crystal  space group  system  functional  magnetic moment [μB per atom]
UCuSb2  #129  (101) facet, 7.8 Å thick  DFT-r2SCAN  0.72